Calculated properties

- slab model of the monoclinic ZrO2 (011) surface (P21/c, free-standing, 8 cation layers), each face with 3 O exchanged for NH per 38 Å²: HSE06 on r2SCAN+rVV10 geometries (remark: this method missed its lab check; sensitive to the arrangement of H; the k-mesh can miss a band edge) ionisation energy (from the bulk band edge, mean of both faces) 6.25 eV
- vacuum-separated HfO2 (010) slab containing 4 cation planes and constructed from the nonpolar orthorhombic structure (space group Pbcn), clean slab, indexed to a 4.9 × 5.7 × 5.2 Å bulk cell: one-shot HSE06 on r2SCAN+rVV10 orbitals and geometries (remark: not checked against measurements; the k-mesh can miss a band edge) ionisation energy (mean of both faces) 8.09 eV, electron affinity (mean of both faces) 2.23 eV, calculated band gap (counting any surface states) 5.86 eV
- slab model of the orthorhombic Pca21 Hf0.5Zr0.5O2 (100) surface (free-standing, 8 cation layers), polarization along c, alternating Hf and Zr planes, 2 O per 26 Å² cell on each surface replaced by 2 F each: HSE06 on r2SCAN+rVV10 geometries (remark: not checked against measurements; the k-mesh can miss a band edge) ionisation energy (polarization's positive face) 10.22 eV, ionisation energy (polarization's negative face) 10.45 eV, electron affinity (polarization's positive face) 4.64 eV, electron affinity (polarization's negative face) 4.87 eV, calculated band gap (counting any surface states) 5.58 eV